First-principles data

CsCl-type NiMn, Mn-site W, 3.7% W doping / r2SCAN / density of states N(E) averaged over approximately EF ± 0.4 eV: 0.551 states/eV per atom / near-EF spin polarization: -41.25 % / M_tot per cell: 124.9 μ_B / largest on-site spin moment: 3.870 μ_B
(11-20) ordered Ba0.5Sr0.5PtGa surface (P-3m1), slab thickness = 6.5 Å / r2SCAN / average nearest-neighbour interatomic distance: 2.734 Å / height difference between the highest and lowest nuclei in the film: 4.818 Å / minimum distance between any two atoms: 2.399 Å
(100) Cs2TlCl5 surface (I4mm), slab thickness = 19.3 Å / HSE06 / conduction band minimum below the vacuum level: 4.42 eV
(100) Bi2Se2Te surface (Immm), slab thickness = 8.5 Å / LDA / IP: 5.36 eV
BaRh2Zn (R-3m), Rh-site Ag, 25% Ag doping / r2SCAN+SOC / density of states N(E) averaged over approximately EF ± 0.4 eV: 0.548 states/eV per atom
SnSiGe2C (Cm) / PBEsol / heat of formation: 0.47 eV per atom
Y3Zn2Ga4 (C2/m), Y-site Ta (site 2 of 2), 1 in every 9 substituted / r2SCAN+SOC / ΔE_sub: 2.41 eV
magnesium acetylide (MgC2) (P4_2/mnm), (100) facet, slab thickness = 11.8 Å / PBEsol / E_surf: 1.17 J/m^2
Zn7Al (P-6m2), Zn-site Hg (site 3 of 3), 1 in every 21 substituted / r2SCAN / density of states N(E) averaged over approximately EF ± 0.4 eV: 0.201 states/eV per atom
Pb5S2I6 (C2/m), sheet, 1 layer / rVV10 / conduction-band effective mass: 0.31 mₑ
Sc2Rh5P2 (P4/mmm), neutral B at an interstitial site, 36-atom cell, μi = μi(pure element) / HSE06 (remark: doubtful: it includes the strain energy of another functional's geometry) / formation enthalpy: 0.83 eV
Ti2Mo2N3 (I4/mmm), neutral N vacancy (next to 4 Mo and 2 Ti), 35-atom cell, from the pure elements / MS-PBEl (remark: doubtful: it includes the strain energy of another functional's geometry) / formation enthalpy: 1.90 eV
(010) W3Ag surface (Immm), slab thickness = 4.4 Å / PBEsol (remark: doubtful) / density of states N(E) averaged over approximately EF ± 0.2 eV: 0.847 states/eV per atom
(11-20) InAlNSb surface (P3m1), slab thickness = 3.9 Å / HSE06 / calculated bandgap energy: 2.35 eV
Mn2RhGa (F-43m) / r2SCAN (remark: not the ground state) / density of states N(E) averaged over approximately EF ± 0.4 eV: 0.392 states/eV per atom / near-EF spin polarization: -5.70 % / largest on-site spin moment: 3.854 μ_B
Sr3Ag8In3 (C2/m), neutral In-on-Ag antisite (6-fold site), 28-atom cell / r2SCAN / average outward movement of the atoms coordinating the defect site: 0.037 Å / maximum atomic displacement in the host lattice: 0.108 Å